DFT results

| Compound | Space group | Theory | Shear modulus (Hill average) [GPa] | Young's modulus (Hill average) [GPa] | Elastic constant C11 [GPa] | Elastic constant C12 [GPa] | Elastic constant C13 [GPa] | Elastic constant C33 [GPa] |
|---|---|---|---|---|---|---|---|---|
| BeCdZnSe3 | P3m1 | MACE-MPA-0 (machine-learned potential) | 22.18 | 58.74 | 86.79 | 40.86 | 32.98 | 116.2 |